V₂O₅ (divanadium pentoxide) (Pmmn) | G₀W₀@r2SCAN, with spin-orbit coupling where it matters, averaged at 300 K, over all directions | mean G₀W₀ electron effective mass 4.46 m_e
cubic trizirconium tetranitride, start: r²SCAN, carriers: electrons | G₀W₀@r2SCAN, with spin-orbit coupling where it matters, averaged at 300 K, over all directions | mean G₀W₀ electron effective mass 0.43 m_e
KNbSe₂ (potassium niobium selenide) (P6₃/mmc) | G₀W₀@r2SCAN, with spin-orbit coupling where it matters, averaged at 300 K, over all directions | mean G₀W₀ electron effective mass 0.85 m_e
NaBC₅ (P-6m2) | G₀W₀@r2SCAN, with spin-orbit coupling where it matters, averaged at 300 K, over all directions | mean G₀W₀ electron effective mass 0.16 m_e